Computed values

bare TiN(100), reaction [C6H5N]H* + WOCl4 → [C6H5N]WOCl3* + HCl at a full inhibitor layer of aniline (bound by aniline → C6H6N* + ½ H2; 4.5 per nm²), less one molecule per cell,, 1.78 nm² cell, gas at 10 Pa by transition-state theory on optB88-vdW//r²SCAN+rVV10 (remark: not checked against measurements; an upper limit; with estimated vibrations) => log10 of the reactive sticking coefficient at 400 °C 0.0